DFT results

DFT-LDA run on Li2BrI in Cm, (010) surface, 10.8 Å film finished: electron affinity = 2.16 eV
r²SCAN+D3(BJ)-ATM run on CaHfO3 in No. 148, (11-20) facet, 5.5-Å-thick slab finished: electron affinity = 1.92 eV
DFT-LDA run on RbIF, (101) film, about 8 Å thick (on the ordered crystal's own axes) finished: electron affinity = 2.97 eV
HSE06+D3(BJ) run on YInSe3 in P3m1, sheet, 1 layer (remark: doubtful) finished: electron affinity = 6.27 eV
r²SCAN run on HfMnO4 in No. 13, (010) facet, 5.1-Å-thick slab (remark: not the ground state) finished: electron affinity = 5.93 eV
HSE06+D3 run on ordered Hf0.5Zr0.25Ti0.25Se2 in No. 3, nanosheet, 1-layer finished: electron affinity = 5.06 eV
r²SCAN+rVV10 run on ScBiSb2Se6 in No. 8, nanosheet, 2L (remark: doubtful) finished: electron affinity = 4.41 eV
r²SCAN+rVV10 run on ordered Sc0.2In0.6Ga0.2N in No. 160, (11-20) facet, 6.9-Å-thick slab finished: electron affinity = 3.95 eV
DFT-LDA run on KNaZnSe2, (001) film, about 8 Å thick (on the ordered crystal's own axes) finished: electron affinity = 3.06 eV
GGA-PBEsol run on LuScO3 in Pnma, (100) surface, 8.4 Å film finished: electron affinity = 2.73 eV
r²SCAN+D4 run on ordered Mg0.5Zn0.5S in No. 122, (110) facet, 7.8-Å-thick slab finished: electron affinity = 3.00 eV
HISS+SOC run on TlHfS2F in P21/m, (100) surface, 15.0 Å film finished: electron affinity = 4.28 eV
optB86b-vdW run on SnGe2SeTe2 in No. 8, (010) facet, 8.4-Å-thick slab finished: electron affinity = 4.32 eV
HSE run on NaLiTe in P4/nmm, (100) surface, 6.7 Å film finished: electron affinity = 2.69 eV
rev-vdW-DF2 run on Re2S3Se in P-1, sheet, 2 layers finished: electron affinity = 4.63 eV
HISS+SOC run on Cs2RbAsF6 in No. 225, (110) facet, 6.6-Å-thick slab finished: electron affinity = 0.91 eV
r²SCAN run on TiSn2S6, vanadium atom occupying a Sn lattice site in a sheet, with 25% vanadium finished: electron affinity = 6.21 eV
GGA-PBEsol run on ScNb2O6 in No. 14, (010) facet, 9.5-Å-thick slab finished: electron affinity = 4.27 eV
HSE run on ordered MgS0.8Se0.2 in No. 139, (100) facet, 5.6-Å-thick slab finished: electron affinity = 3.69 eV
DFT-LDA run on Cs2MgCl4 in I4/mmm, (001) surface, 8.4 Å film finished: electron affinity = 0.39 eV
HSEsol run on CaH2PbO2Br2 in Cm, (010) surface, 9.7 Å film finished: electron affinity = 2.48 eV
HSE run on TlAt in Fm-3m, (001) surface, 14.0 Å film finished: electron affinity = 2.91 eV
HSE06+D3 run on Sn2ZnO3 in No. 59, nanosheet, 2L finished: electron affinity = 2.63 eV
r²SCAN run on ZrS3, nanosheet finished: electron affinity = 4.78 eV
HSE12s run on Rb2PBr5, (100) film, about 12 Å thick (on the ordered crystal's own axes) finished: electron affinity = 3.24 eV
DFT-LDA run on ordered Ga0.5Al0.5As0.5Sb0.5 in No. 25, (010) facet, 10.5-Å-thick slab finished: electron affinity = 4.47 eV
GGA-PBEsol run on RbCrSe2 in No. 160, (11-20) facet, 7.6-Å-thick slab finished: electron affinity = 3.02 eV
HSE06+D3(BJ) run on Nb2Sn3S6Se4 in No. 8, nanosheet, 2L (remark: doubtful) finished: electron affinity = 5.35 eV
r²SCAN+rVV10 run on CdSn2S3 in Imm2, sheet, 1 layer (remark: doubtful: it relaxed to a cell whose proportions differ from the given one's by over 8%) finished: electron affinity = 3.26 eV
GGA-PBEsol run on Li3CuCl4 in No. 160, (11-20) facet, 3.8-Å-thick slab finished: electron affinity = 2.43 eV
GGA-PBEsol run on MgPb4S4Se in No. 12, (010) facet, 8.2-Å-thick slab finished: electron affinity = 3.51 eV
r²SCAN+D3(BJ) run on KNa2P in No. 59, (010) facet, 9.6-Å-thick slab finished: electron affinity = 1.86 eV